Simulation summary

We ran HSE06+D3 on Mn3Si [Fm-3m] and found that its a-axis lattice constant is 6.078 Å. Experimentally, Mn3Si (Fm-3m) has a = 5.726 Å (DO3, powder, X-ray diffraction).